{"compound": "gaseous SnH", "system": "name: tin monohydride", "method": "ωB97M-V//ωB97X-D3(BJ)", "remark": "not checked against measurements", "ionisation energy (vertical) [eV]": 7.27, "adiabatic ionisation energy [eV]": 7.27, "EA_v [eV]": 1.06, "EA_adiab [eV]": 1.08, "vertical detachment energy of the anion [eV]": 1.08}
{"compound": "gaseous InH", "system": "name: indium monohydride", "method": "B2GP-PLYP-D3(BJ)//ωB97X-D3(BJ)", "remark": "not checked against measurements", "ionisation energy (vertical) [eV]": 7.96, "adiabatic ionisation energy [eV]": 7.95, "EA_v [eV]": 0.23, "EA_adiab [eV]": 0.24, "vertical detachment energy of the anion [eV]": 0.24}
{"compound": "gaseous Ga(C5Me5)Me", "system": "name: methyl(pentamethylcyclopentadienyl)gallium", "method": "ωB97M-V//ωB97X-D3(BJ)", "remark": "not checked against measurements", "ionisation energy (vertical) [eV]": 5.93, "adiabatic ionisation energy [eV]": 4.83, "EA_v [eV]": 0.57, "adiabatic EA with rearrangement of the anion [eV]": 1.47, "anion vertical detachment energy (after anion rearrangement) [eV]": 2.27}
{"compound": "gaseous ZnH2", "system": "name: zinc dihydride", "method": "PBE0-D3(BJ)//ωB97X-D3(BJ)", "remark": "not checked against measurements", "ionisation energy (vertical) [eV]": 10.65, "adiabatic ionisation energy [eV]": 10.42}
{"compound": "gaseous MoFCl3", "system": "name: trichlorofluoromolybdenum", "method": "B2GP-PLYP-D3(BJ)//ωB97X-D3(BJ)", "remark": "not checked against measurements", "ionisation energy (vertical) [eV]": 8.93, "adiabatic ionisation energy [eV]": 8.80, "EA_v [eV]": 1.63, "EA_adiab [eV]": 2.55, "vertical detachment energy of the anion [eV]": 3.49}
{"compound": "gaseous SiFCl2Br", "system": "name: bromodichlorofluorosilane", "method": "ωB97M-V//ωB97X-D3(BJ)", "ionisation energy (vertical) [eV]": 11.43, "adiabatic ionisation energy [eV]": 11.01}
{"compound": "gaseous RuH", "system": "name: ruthenium monohydride", "method": "ωB97M-V//ωB97X-D3(BJ)", "remark": "not checked against measurements; not a one-electron transition, so may not be a spectrum's first strong band", "ionisation energy (vertical) [eV]": 8.24}
{"compound": "gaseous SnHBr3", "system": "name: tribromohydridotin", "method": "B2GP-PLYP-D3(BJ)//ωB97X-D3(BJ)", "remark": "not checked against measurements", "ionisation energy (vertical) [eV]": 10.83, "adiabatic ionisation energy [eV]": 10.08, "EA_v [eV]": 0.80, "EA_adiab [eV]": 2.05, "vertical detachment energy of the anion [eV]": 3.13}
{"compound": "gaseous Ir(CO)(N2)", "system": "name: carbonyl(dinitrogen)iridium", "method": "r²SCAN-D4//ωB97X-D3(BJ)", "remark": "not checked against measurements", "ionisation energy (vertical) [eV]": 8.49, "adiabatic ionisation energy [eV]": 8.52}
{"compound": "gaseous HfBr(NMe2)", "system": "name: bromo(dimethylamido)hafnium", "method": "PBE0-D3(BJ)//ωB97X-D3(BJ)", "remark": "not checked against measurements; the spin-orbit correction may lower a closed shell slightly too much", "ionisation energy (vertical) [eV]": 6.69, "adiabatic ionisation energy [eV]": 6.38, "EA_v [eV]": 0.55, "EA_adiab [eV]": 0.67}
{"compound": "gaseous RhH(CO)4", "system": "name: tetracarbonylhydridorhodium", "method": "PBE0-D3(BJ)//ωB97X-D3(BJ)", "remark": "not checked against measurements", "ionisation energy (vertical) [eV]": 8.99, "adiabatic ionisation energy [eV]": 8.12, "adiabatic EA with rearrangement of the anion [eV]": 0.77, "anion vertical detachment energy (after anion rearrangement) [eV]": 1.96}
{"compound": "gaseous FeCp(NH2)", "system": "name: amido(cyclopentadienyl)iron", "method": "r²SCAN-D4//ωB97X-D3(BJ)", "remark": "not checked against measurements", "ionisation energy (vertical) [eV]": 7.07, "EA_v [eV]": 0.51, "EA_adiab [eV]": 0.60, "vertical detachment energy of the anion [eV]": 0.77}
{"compound": "gaseous V(NH2)4", "system": "name: tetraamidovanadium", "method": "PBE0-D3(BJ)//ωB97X-D3(BJ)", "remark": "not checked against measurements", "ionisation energy (vertical) [eV]": 7.60, "adiabatic ionisation energy [eV]": 6.89, "EA_adiab [eV]": 0.48, "vertical detachment energy of the anion [eV]": 1.16}
{"compound": "gaseous AlCpMe2", "system": "name: (cyclopentadienyl)dimethylaluminium", "method": "CCSD(T)//ωB97X-D3(BJ)", "remark": "not checked against measurements", "ionisation energy (vertical) [eV]": 8.25, "adiabatic ionisation energy [eV]": 8.05}
{"compound": "gaseous CdBr2", "system": "name: cadmium dibromide", "method": "B2GP-PLYP-D3(BJ)//ωB97X-D3(BJ)", "ionisation energy (vertical) [eV]": 10.59}
{"compound": "gaseous InMe2(NSi2H6)", "system": "name: (disilylamido)dimethylindium", "method": "ωB97M-V//ωB97X-D3(BJ)", "remark": "not checked against measurements", "ionisation energy (vertical) [eV]": 8.99, "adiabatic ionisation energy [eV]": 8.23, "EA_adiab [eV]": 0.84, "vertical detachment energy of the anion [eV]": 1.81}
{"compound": "gaseous La(SH)2", "system": "name: bis(sulfanyl)lanthanum", "method": "ωB97M-V//ωB97X-D3(BJ)", "remark": "not checked against measurements", "ionisation energy (vertical) [eV]": 5.70, "adiabatic ionisation energy [eV]": 5.55, "EA_v [eV]": 1.13}
{"compound": "gaseous RhCp(C2H4)", "system": "name: (cyclopentadienyl)(ethylene)rhodium", "method": "B2GP-PLYP-D3(BJ)//ωB97X-D3(BJ)", "remark": "not checked against measurements", "ionisation energy (vertical) [eV]": 6.99, "adiabatic ionisation energy [eV]": 6.70, "EA_v [eV]": 0.65, "EA_adiab [eV]": 0.95, "vertical detachment energy of the anion [eV]": 1.42}
{"compound": "gaseous GaS", "system": "name: gallium monosulfide", "method": "PBE0-D3(BJ)//ωB97X-D3(BJ)", "remark": "not checked against measurements", "ionisation energy (vertical) [eV]": 9.30, "adiabatic ionisation energy [eV]": 8.94, "EA_v [eV]": 2.61, "vertical detachment energy of the anion [eV]": 2.66}
{"compound": "gaseous SnMe3(acac)", "system": "name: (acetylacetonato)trimethyltin", "method": "B2GP-PLYP-D3(BJ)//ωB97X-D3(BJ)", "remark": "not checked against measurements", "ionisation energy (vertical) [eV]": 8.46, "adiabatic ionisation energy [eV]": 7.39, "EA_adiab [eV]": 0.14, "vertical detachment energy of the anion [eV]": 0.54}
{"compound": "gaseous 4-ClC6H4NH2", "system": "name: 4-chloroaniline", "method": "ωB97M-V//ωB97X-D3(BJ)", "ionisation energy (vertical) [eV]": 7.92, "adiabatic ionisation energy [eV]": 7.58}
{"compound": "gaseous Ru(OAc)2", "system": "name: bis(acetato)ruthenium", "method": "ωB97M-V//ωB97X-D3(BJ)", "remark": "not checked against measurements", "ionisation energy (vertical) [eV]": 8.23, "adiabatic ionisation energy [eV]": 7.98, "EA_v [eV]": 0.98, "EA_adiab [eV]": 1.15, "vertical detachment energy of the anion [eV]": 1.24}
{"compound": "gaseous FeCp", "system": "name: (cyclopentadienyl)iron", "method": "CCSD(T)//ωB97X-D3(BJ)", "remark": "a ground state's spin is unsure", "ionisation energy (vertical) [eV]": 6.93, "adiabatic ionisation energy [eV]": 6.72}
{"compound": "gaseous SeH(NMe2)", "system": "name: (dimethylamido)hydridoselenium", "method": "ωB97M-V//ωB97X-D3(BJ)", "remark": "not checked against measurements", "ionisation energy (vertical) [eV]": 8.96, "adiabatic ionisation energy [eV]": 7.71, "EA_ad (anion is a loosely bound fragment complex) [eV]": 0.46, "vertical electron detachment energy of the weakly bound anionic fragment complex [eV]": 2.47}
{"compound": "gaseous NI", "system": "name: nitrogen monoiodide", "method": "B2GP-PLYP-D3(BJ)//ωB97X-D3(BJ)", "remark": "not checked against measurements", "ionisation energy (vertical) [eV]": 9.99, "adiabatic ionisation energy [eV]": 9.98, "EA_v [eV]": 1.00, "EA_ad (anion is a loosely bound fragment complex) [eV]": 1.48, "vertical electron detachment energy of the weakly bound anionic fragment complex [eV]": 2.86}
{"compound": "gaseous Ir(NH3)", "system": "name: ammineiridium", "method": "PBE0-D3(BJ)//ωB97X-D3(BJ)", "remark": "not checked against measurements", "ionisation energy (vertical) [eV]": 6.76, "adiabatic ionisation energy [eV]": 6.79, "EA_ad (anion is a loosely bound fragment complex) [eV]": 0.79, "vertical electron detachment energy of the weakly bound anionic fragment complex [eV]": 1.66}
{"compound": "gaseous WOBr3", "system": "name: tribromooxotungsten", "method": "PBE0-D3(BJ)//ωB97X-D3(BJ)", "remark": "not checked against measurements", "ionisation energy (vertical) [eV]": 8.08, "adiabatic ionisation energy [eV]": 7.74, "EA_v [eV]": 2.18, "EA_adiab [eV]": 2.49, "vertical detachment energy of the anion [eV]": 2.76}
{"compound": "gaseous POCl2", "system": "name: dichlorooxophosphorus", "method": "PBE0-D3(BJ)//ωB97X-D3(BJ)", "remark": "not checked against measurements", "ionisation energy (vertical) [eV]": 10.17, "adiabatic ionisation energy [eV]": 8.98, "EA_v [eV]": 2.52, "EA_adiab [eV]": 3.50, "vertical detachment energy of the anion [eV]": 4.22}
{"compound": "gaseous Ga(CH2Ph)Cl2", "system": "name: (benzyl)dichlorogallium", "method": "ωB97M-V//ωB97X-D3(BJ)", "ionisation energy (vertical) [eV]": 8.80}
{"compound": "gaseous WH2Cl2", "system": "name: dichlorodihydridotungsten", "method": "B2GP-PLYP-D3(BJ)//ωB97X-D3(BJ)", "remark": "not checked against measurements", "ionisation energy (vertical) [eV]": 8.37, "adiabatic ionisation energy [eV]": 8.08, "EA_v [eV]": 1.32, "EA_adiab [eV]": 1.70, "vertical detachment energy of the anion [eV]": 2.13}
{"compound": "gaseous TeBr", "system": "name: tellurium monobromide", "method": "CCSD(T)//ωB97X-D3(BJ)", "remark": "not checked against measurements", "ionisation energy (vertical) [eV]": 8.68, "adiabatic ionisation energy [eV]": 8.67, "EA_v [eV]": 2.20, "EA_adiab [eV]": 2.35, "vertical detachment energy of the anion [eV]": 2.37}
{"compound": "gaseous RhMe", "system": "name: methylrhodium", "method": "r²SCAN-D4//ωB97X-D3(BJ)", "remark": "not checked against measurements; a ground state's spin is unsure", "ionisation energy (vertical) [eV]": 8.08, "adiabatic ionisation energy [eV]": 7.99, "EA_v [eV]": 0.90, "EA_adiab [eV]": 0.93}